DFT results

Calculations on Co6Ge2Si in P-6, hexagonal with PET-OMat-S (machine-learned potential) (remark: without LO-TO splitting) yield a highest-frequency Γ mode without LO–TO splitting of 374 cm⁻¹.